First-principles data

crystal; case; theory; remark; result
(0001) face of beta-Si₃N₄ bearing 6.0 NH₂ and 6.0 NH species per square nanometre; "N atom (in C9H17HfN2; bonded to 2 C and Hf; accepting an H bond from N; one of 2 alike) of the adsorbed product of the step N-H* + HfCp(NMe2)3 → N-Hf(C5H5)(NMe2)2* + HNMe2, coverage 0.67 × 10¹⁴ cm⁻²"; PBEsol ΔSCF on r²SCAN+rVV10 geometries; "not checked against measurements; the product may have lower forms"; N 1s CLS (reference: N bonded to 2 C and 1 Hf in CpHf(NMe2)3 gas) -1.02 eV
(101) surface of α-cristobalite SiO₂ with a single-silanol density of 4.9 nm⁻²; N atom (bonded to 3 C and Al) of intact adsorbed AlH3(NEtMe2), coverage 0.61 × 10¹⁴ cm⁻²; r²SCAN ΔSCF on r²SCAN+rVV10 geometries; not checked against measurements; "core-level N 1s binding-energy shift (relative to N bonded to 3 C and Al in gaseous AlH3(NEtMe2)) -0.50 eV; initial-state part of the N 1s shift (relative to N bonded to 3 C and Al in gaseous AlH3(NEtMe2)) 0.09 eV; final-state (screening) part of the N 1s shift (relative to N bonded to 3 C and Al in gaseous AlH3(NEtMe2)) -0.59 eV"
bare (1̄11) surface of monoclinic HfO₂; N atom (bonded to N and O) of intact adsorbed N2O, coverage 0.76 × 10¹⁴ cm⁻²; HSE06 ΔSCF on r²SCAN+rVV10 geometries; "not checked against measurements; less sure, as electrons probably drifted into a level that the hole pulls down"; core-level N 1s binding-energy shift (relative to N bonded to N and O in gaseous N2O) -1.22 eV
Si₃N₄ capped with SiO₂; "N atom (bonded to 3 Si at 1.71 to 1.78 Å; 3.4 Å from the defect's centre; 3.7 Å into the amorphous Si3N4 from the interface) at an N vacancy (charge -3; 5.8 Å into the amorphous Si3N4 from the interface) in a stack"; r²SCAN ΔSCF on HSE06 geometries; "atoms' shifts narrowly missed their lab check; one small model of the interface; atoms move off their sites; not converged with the cell's size"; ΔE_B(N 1s) referenced to the average line position inside the a-Si₃N₄ layer without the defect -1.67 eV
clean Ru(0001) surface; N atom (bonded to 2 C and Si, and to Ru of the surface) of intact adsorbed trimethyl(pyrrolidino)silane, coverage 0.99 × 10¹⁴ cm⁻²; r²SCAN ΔSCF on r²SCAN+rVV10 geometries; not checked against measurements; "core-level N 1s binding-energy shift (relative to N bonded to 2 C and Si in gaseous SiMe3(NC4H8), after adding the adsorbate-free surface's work function) 0.78 eV; initial-state part of the N 1s shift (relative to N bonded to 2 C and Si in gaseous SiMe3(NC4H8), after adding the adsorbate-free surface's work function) 3.24 eV; final-state (screening) part of the N 1s shift (relative to N bonded to 2 C and Si in gaseous SiMe3(NC4H8), after adding the adsorbate-free surface's work function) -2.46 eV"